| Formula | Case | Theory | Remark | Change in adsorption energy from the clean surface (positive if weaker) [eV] |
|---|---|---|---|---|
| MoCp(CO)2(NO) adsorbed on Mo(110) precovered with 4.6 O per nm² | surface cell area 1.75 nm² | RPBE//rev-vdW-DF2 | the same calculation in rev-vdW-DF2 missed its lab check on clean surfaces; an adsorbed state may be short-lived; it may split as it lands | 0.23 |